Q: What does r²SCAN give for Ni4ScBaP4 [P4/mmm] (remark: metallic, and in good metals electrons carry most of the heat)?
A: The bulk over shear modulus is 2.06, the longitudinal sound speed is 5.56 km/s, the transverse sound speed is 3.02 km/s, the mean sound speed is 3.37 km/s, the Debye temperature is 402 K and the minimum lattice thermal conductivity is 1.0 W/(m K).

Q: What does r²SCAN give for TlCr4VS8 [Cm]?
A: The bulk over shear modulus is 1.58, the longitudinal sound speed is 4.97 km/s, the transverse sound speed is 2.91 km/s, the mean sound speed is 3.23 km/s, the Debye temperature is 363 K and the minimum lattice thermal conductivity is 0.86 W/(m K).

Task: estimate the r²SCAN result for Al5IrSc [P4/mmm] (remark: metallic, and in good metals electrons carry most of the heat).
Answer: bulk over shear modulus 1.54, longitudinal sound speed 6.41 km/s, transverse sound speed 3.78 km/s, mean sound speed 4.19 km/s, Debye temperature 485 K and minimum lattice thermal conductivity 1.2 W/(m K)

Q: What does r²SCAN give for SnVTi [I4/mmm] (remark: metallic, and in good metals electrons carry most of the heat)?
A: The bulk over shear modulus is 2.85, the longitudinal sound speed is 4.83 km/s, the transverse sound speed is 2.36 km/s, the mean sound speed is 2.65 km/s, the Debye temperature is 301 K and the minimum lattice thermal conductivity is 0.77 W/(m K).

Task: estimate the r²SCAN result for InPd5 [Cmmm] (remark: metallic, and in good metals electrons carry most of the heat).
Answer: bulk over shear modulus 3.55, longitudinal sound speed 4.50 km/s, transverse sound speed 2.04 km/s, mean sound speed 2.30 km/s, Debye temperature 274 K and minimum lattice thermal conductivity 0.76 W/(m K)

Q: What does r²SCAN give for PdSrAsO6 [P312] (remark: metallic, and in good metals electrons carry most of the heat)?
A: The bulk over shear modulus is 2.40, the longitudinal sound speed is 5.86 km/s, the transverse sound speed is 3.03 km/s, the mean sound speed is 3.40 km/s, the Debye temperature is 428 K and the minimum lattice thermal conductivity is 1.2 W/(m K).

Task: estimate the r²SCAN result for Al2Ca3As4 [Pnnm].
Answer: bulk over shear modulus 1.50, longitudinal sound speed 5.15 km/s, transverse sound speed 3.06 km/s, mean sound speed 3.39 km/s, Debye temperature 349 K and minimum lattice thermal conductivity 0.75 W/(m K)

Task: estimate the r2SCAN+U result for MnKF4 [P2_1/c].
Answer: bulk over shear modulus 2.54, longitudinal sound speed 4.44 km/s, transverse sound speed 2.25 km/s, mean sound speed 2.53 km/s, Debye temperature 310 K and minimum lattice thermal conductivity 0.85 W/(m K)

Task: estimate the r²SCAN result for InRh2Hf2 [P4/mbm] (remark: metallic, and in good metals electrons carry most of the heat).
Answer: bulk over shear modulus 2.71, longitudinal sound speed 4.42 km/s, transverse sound speed 2.20 km/s, mean sound speed 2.47 km/s, Debye temperature 278 K and minimum lattice thermal conductivity 0.71 W/(m K)

Task: estimate the r2SCAN+rVV10 result for Ta2BaSe6 [P-31m].
Answer: bulk over shear modulus 4.65, longitudinal sound speed 2.86 km/s, transverse sound speed 1.17 km/s, mean sound speed 1.32 km/s, Debye temperature 128 K and minimum lattice thermal conductivity 0.30 W/(m K)

Q: What does r²SCAN give for ZnAu3Sc4 [R-3m] (remark: metallic, and in good metals electrons carry most of the heat)?
A: The bulk over shear modulus is 2.53, the longitudinal sound speed is 4.23 km/s, the transverse sound speed is 2.15 km/s, the mean sound speed is 2.41 km/s, the Debye temperature is 268 K and the minimum lattice thermal conductivity is 0.66 W/(m K).

Task: estimate the r²SCAN result for Al5Ga3 [Fmmm] (remark: metallic, and in good metals electrons carry most of the heat).
Answer: bulk over shear modulus 4.13, longitudinal sound speed 4.88 km/s, transverse sound speed 2.09 km/s, mean sound speed 2.36 km/s, Debye temperature 277 K and minimum lattice thermal conductivity 0.78 W/(m K)

Task: estimate the r2SCAN+rVV10 result for Sr5OS4 [I4].
Answer: bulk over shear modulus 1.50, longitudinal sound speed 5.21 km/s, transverse sound speed 3.09 km/s, mean sound speed 3.43 km/s, Debye temperature 347 K and minimum lattice thermal conductivity 0.74 W/(m K)

Q: What does r²SCAN give for AlRu3Ge2 [P4/mmm] (remark: metallic, and in good metals electrons carry most of the heat)?
A: The bulk over shear modulus is 2.74, the longitudinal sound speed is 5.94 km/s, the transverse sound speed is 2.95 km/s, the mean sound speed is 3.31 km/s, the Debye temperature is 414 K and the minimum lattice thermal conductivity is 1.2 W/(m K).

Task: estimate the r2SCAN+rVV10 result for Ga2HgSe2 [R-3m].
Answer: bulk over shear modulus 1.86, longitudinal sound speed 2.70 km/s, transverse sound speed 1.51 km/s, mean sound speed 1.68 km/s, Debye temperature 168 K and minimum lattice thermal conductivity 0.36 W/(m K)

Task: estimate the r²SCAN result for BiLuO4 [C2/c].
Answer: bulk over shear modulus 2.57, longitudinal sound speed 4.82 km/s, transverse sound speed 2.44 km/s, mean sound speed 2.74 km/s, Debye temperature 349 K and minimum lattice thermal conductivity 0.99 W/(m K)

Q: What does r2SCAN+rVV10 give for C8H11NO3S2 [P-1]?
A: The bulk over shear modulus is 1.85, the longitudinal sound speed is 3.55 km/s, the transverse sound speed is 1.99 km/s, the mean sound speed is 2.22 km/s, the Debye temperature is 307 K and the minimum lattice thermal conductivity is 0.90 W/(m K).

Task: estimate the r²SCAN result for Zn3RhMg2 [R-3m] (remark: metallic, and in good metals electrons carry most of the heat).
Answer: bulk over shear modulus 1.84, longitudinal sound speed 5.33 km/s, transverse sound speed 2.99 km/s, mean sound speed 3.33 km/s, Debye temperature 397 K and minimum lattice thermal conductivity 1.0 W/(m K)

Q: What does r²SCAN give for RuY3Si3 [C2/m] (remark: metallic, and in good metals electrons carry most of the heat)?
A: The bulk over shear modulus is 1.48, the longitudinal sound speed is 6.08 km/s, the transverse sound speed is 3.62 km/s, the mean sound speed is 4.01 km/s, the Debye temperature is 438 K and the minimum lattice thermal conductivity is 1.0 W/(m K).

Q: What does r²SCAN give for LaY2Au3 [P4/mmm] (remark: metallic, and in good metals electrons carry most of the heat)?
A: The bulk over shear modulus is 3.20, the longitudinal sound speed is 3.43 km/s, the transverse sound speed is 1.61 km/s, the mean sound speed is 1.82 km/s, the Debye temperature is 187 K and the minimum lattice thermal conductivity is 0.44 W/(m K).

Task: estimate the r²SCAN result for Y3Ti3Rh9Si2 [P-62m] (remark: metallic, and in good metals electrons carry most of the heat).
Answer: bulk over shear modulus 2.47, longitudinal sound speed 5.64 km/s, transverse sound speed 2.89 km/s, mean sound speed 3.24 km/s, Debye temperature 382 K and minimum lattice thermal conductivity 0.99 W/(m K)

Task: estimate the r²SCAN result for Au2Sc7Te2 [Imm2] (remark: metallic, and in good metals electrons carry most of the heat).
Answer: bulk over shear modulus 2.00, longitudinal sound speed 4.57 km/s, transverse sound speed 2.50 km/s, mean sound speed 2.79 km/s, Debye temperature 292 K and minimum lattice thermal conductivity 0.66 W/(m K)

Task: estimate the r2SCAN+rVV10 result for ScSb3Te6 [R-3m].
Answer: bulk over shear modulus 1.58, longitudinal sound speed 3.03 km/s, transverse sound speed 1.77 km/s, mean sound speed 1.97 km/s, Debye temperature 184 K and minimum lattice thermal conductivity 0.36 W/(m K)

Task: estimate the r²SCAN result for YAl3N4 [Cm].
Answer: bulk over shear modulus 2.63, longitudinal sound speed 8.13 km/s, transverse sound speed 4.09 km/s, mean sound speed 4.58 km/s, Debye temperature 592 K and minimum lattice thermal conductivity 1.7 W/(m K)